DFT results

PBEsol gives a (100) slab of BiGaO$_{3}$ in Pnma (8.4 Å thin film) a computed bandgap energy of 2.27 eV.
LDA predicts that a neutral V$_{Y}$ center in Y$_{6}$In$_{2}$O in Fm$\bar{3}$m (calculated in a cell of 36 atoms) has a D(E) averaged from about 0.4 eV below to about 0.4 eV above E$_{F}$ of 0.876 states/eV per atom.
HSE06 predicts that a neutral V$_{Rh}$ center (next to 6 Ga, 6 Rh and 2 Sc) in ScRh$_{6}$Ga$_{5}$ in C2/m (calculated in a cell of 36 atoms) has a D(E) averaged from about 0.4 eV below to about 0.4 eV above E$_{F}$ of 0.219 states/eV per atom.
r2SCAN+SOC gives Be substituting for Zn (site 1 of 2) in 4H-ZnS in P63mc (1 in 16) an energy of substitution of -0.25 eV.
r2SCAN+D4 predicts that Ag$_{6}$AsPO$_{6}$ in R3 has an electron effective mass of 0.76 m_e.
r2SCAN+D3(BJ)-ATM gives Li substituting for Cd (site 4 of 4) in Cd4Hg2S3Se3 in Pmm2 (1 in 8) a computed width of the largest electronic gap close to E$_{F}$ of 0.962 eV and a computed HOMO-LUMO gap of 0.000 eV.
BEEF-vdW gives RuRh3Al8 in Immm an atomic volume of 14.3 Å³ per atom.
GW (G0W0 from r2SCAN) gives boron monoselenide (BSe) in Fmm2 a computed bandgap energy of 3.07 eV.